4H-SiC (space group P63mc), Ti on Si's site next to a vacancy of C, in its lowest form at each charge by r2SCAN (remark: the spin is unsure; not checked against measurements) -> Ω_rel at q = 0 0.6 Å³, slope of the defect formation energy versus biaxial strain in the (001) plane (tensile positive) for charge state 0 58 meV/%, minimum ∂E_form/∂ε over orientations, uniaxial tension along [100] with lateral relaxation, charge state 0 -10 meV/%, dE_f/dε for uniaxial stress ∥ [100] (ε > 0 in tension, q = 0, max. over orientations) 88 meV/%
zinc blende SiGe, iron at the silicon position (FeSi), ordered alloy, lowest-energy configuration for each charge state by DD-r2SCAN (remark: the spin is unsure; not checked against measurements) -> Ω_rel at q = 0 2.6 Å³, slope of the defect formation energy versus biaxial strain in the (001) plane (tensile positive) for charge state 0 -19 meV/%, minimum ∂E_form/∂ε over orientations, uniaxial tension along [110] with lateral relaxation, charge state 0 -36 meV/%, dE_f/dε for uniaxial stress ∥ [110] (ε > 0 in tension, q = 0, max. over orientations) 18 meV/%
HfZrO4 (space group Pc), yttrium at the zirconium position neighboring yttrium at the zirconium position (YZr–YZr), ordered alloy, lowest-energy configuration for each charge state by HSE06 (remark: not checked against measurements) -> Ω_rel at q = 0 16.8 Å³, slope of the defect formation energy versus biaxial strain in the (001) plane (tensile positive) for charge state 0 -266 meV/%, dE_f/dε (uniaxial stress ∥ [100], tensile ε > 0, q = 0) 0 meV/%
wurtzite ZnO, copper at the zinc position neighboring sodium at the zinc position (CuZn–NaZn), minimum-energy configuration at every charge state by r2SCAN (remark: not checked against measurements) -> relaxation volume in charge state -1 with the Fermi level at the valence band maximum 3.5 Å³, relaxation volume in charge state -1 with the Fermi level at the conduction band minimum 1.8 Å³, strain derivative of the defect formation energy, dE_f/dε, for biaxial tension in the (001) plane, q = -1, EF at the VBM -30 meV/%, strain derivative of the defect formation energy for uniaxial stress along [100] (tensile strain positive), charge state -1, EF at the VBM, minimum over defect orientations -18 meV/%, maximum strain derivative of the defect formation energy over orientations, uniaxial tension along [100], charge state -1, Fermi level at the VBM -3 meV/%
zinc-blende GaAs (space group F-43m), vacancy of Ga next to interstitial H, in its lowest form at each charge by HSE06 -> relaxation volume in charge state -2 with the Fermi level at the valence band maximum -7.8 Å³, relaxation volume in charge state -2 with the Fermi level at the conduction band minimum -45.6 Å³, strain derivative of the defect formation energy, dE_f/dε, for biaxial tension in the (001) plane, q = -2, EF at the VBM 40 meV/%, strain derivative of the defect formation energy for uniaxial stress along [110] (tensile strain positive), charge state -2, EF at the VBM, minimum over defect orientations 14 meV/%, maximum strain derivative of the defect formation energy over orientations, uniaxial tension along [110], charge state -2, Fermi level at the VBM 26 meV/%
diamond cubic Si (space group Fd-3m), aluminum substitutional neighboring a zinc substitutional (AlSi–ZnSi), minimum-energy configuration at every charge state by r2SCAN -> Ω_rel at q = 0 7.4 Å³, minimum dE_f/dε over defect orientations for biaxial tensile strain in the (001) plane, charge state 0 -85 meV/%, (dE_f/dε_∥)_max over orientations, (001) biaxial strain, tension positive, q = 0 -42 meV/%, minimum ∂E_form/∂ε over orientations, uniaxial tension along [110] with lateral relaxation, charge state 0 -106 meV/%, dE_f/dε for uniaxial stress ∥ [110] (ε > 0 in tension, q = 0, max. over orientations) 27 meV/%
zinc-blende InP (space group F-43m), Sb on In's site, in its lowest form at each charge by r2SCAN -> Ω_rel at q = 0 12.4 Å³, slope of the defect formation energy versus biaxial strain in the (001) plane (tensile positive) for charge state 0 -48 meV/%, dE_f/dε (uniaxial stress ∥ [110], tensile ε > 0, q = 0) -24 meV/%
wurtzite AlN, hafnium at the aluminum position neighboring sulfur at the nitrogen position (HfAl–SN), minimum-energy configuration at every charge state by DD-r2SCAN (remark: the pair may not be bound; not checked against measurements) -> relaxation volume in charge state +2 with the Fermi level at the valence band maximum 20.4 Å³, relaxation volume in charge state +2 with the Fermi level at the conduction band minimum 34.5 Å³, strain derivative of the defect formation energy, dE_f/dε, for biaxial tension in the (001) plane, q = +2, EF at the VBM -348 meV/%, formation energy change per unit tensile strain under [100] uniaxial stress, q = +2, EF at the valence band maximum -124 meV/%
zinc blende GaP (space group F-43m), zinc at the gallium position neighboring an interstitial hydrogen atom (Zn(Ga)–H(i)), minimum-energy configuration at every charge state by DD-r2SCAN (remark: not checked against measurements) -> Ω_rel at q = 0 8.9 Å³, slope of the defect formation energy versus biaxial strain in the (001) plane (tensile positive) for charge state 0 -58 meV/%, minimum ∂E_form/∂ε over orientations, uniaxial tension along [110] with lateral relaxation, charge state 0 -38 meV/%, dE_f/dε for uniaxial stress ∥ [110] (ε > 0 in tension, q = 0, max. over orientations) -19 meV/%
TiSi2 (space group Cmcm), interstitial C next to a vacancy of Ti by r2SCAN (remark: only metastable, as the same atoms are lower as a pair) -> relaxation volume in a 216-site supercell 1.9 Å³, shortest defect–Si distance 1.83 Å, distance from the C defect atom to the center of the vacant site 1.62 Å, Bader charge on the C point-defect atom -2.59 e
wurtzite GaN (space group P63mc), B on Ga's site next to a vacancy of Ga, in its lowest form at each charge by HSE06 (remark: not checked against measurements) -> relaxation volume in charge state -1 with the Fermi level at the valence band maximum -9.9 Å³, relaxation volume in charge state -1 with the Fermi level at the conduction band minimum -16.0 Å³, strain derivative of the defect formation energy, dE_f/dε, for biaxial tension in the (001) plane, q = -1, EF at the VBM 198 meV/%, strain derivative of the defect formation energy for uniaxial stress along [100] (tensile strain positive), charge state -1, EF at the VBM, minimum over defect orientations 24 meV/%, maximum strain derivative of the defect formation energy over orientations, uniaxial tension along [100], charge state -1, Fermi level at the VBM 93 meV/%
rutile SnO2, aluminum at the tin position neighboring tantalum at the tin position (AlSn–TaSn), minimum-energy configuration at every charge state by HSEsol (remark: not checked against measurements) -> Ω_rel at q = 0 -9.5 Å³, slope of the defect formation energy versus biaxial strain in the (001) plane (tensile positive) for charge state 0 105 meV/%, dE_f/dε (uniaxial stress ∥ [100], tensile ε > 0, q = 0) 21 meV/%
Ti3SiC2 (space group P6_3/mmc), hydrogen hopping between interstitial positions, at the top of the highest barrier on the 3D diffusion pathway, 1 C neighboring H by r2SCAN (remark: rough, from a coarse k-mesh) -> V_rel 3.0 Å³
Zr (space group P6_3/mmc), B trapped at a vacancy, boron with 6 Zr in its first coordination shell by r2SCAN (remark: rough, from a coarse k-mesh) -> V_rel 3.3 Å³
PtAl2 (space group Fm-3m), chlorine hopping between interstitial positions, Cl substituting for Pt and displacing it when at rest, top saddle along the 3D diffusion path, Cl bonded to 2 Al and 2 Pt, host Al shifted off ideal lattice positions by r2SCAN (remark: rough, from a coarse k-mesh) -> V_rel 24.0 Å³
zircon-type ZrSiO4, interstitial nitrogen atom (N(i)), in the lowest-energy configuration along its migration path by PBEsol (remark: not checked against measurements) -> relaxation volume in charge state +3 with the Fermi level at the valence band maximum 8.2 Å³, relaxation volume in charge state +3 with the Fermi level at the conduction band minimum 20.6 Å³